Simulation summary

ωB97M-V//ωB97X-D3(BJ) predicts that gaseous Nb(NMe2)2 (name: bis(dimethylamido)niobium) has a Nb 5s weight in the excess-electron MO of the relaxed anion of 63 %, a Nb 4d weight in the excess-electron MO of the relaxed anion of 25 %, a portion of the geometry-optimised anion's extra-electron orbital falling outside the shells occupied in the free atoms of 7 % and a √⟨r²⟩ of the excess-electron orbital at the anion's equilibrium structure of 2.9 angstrom.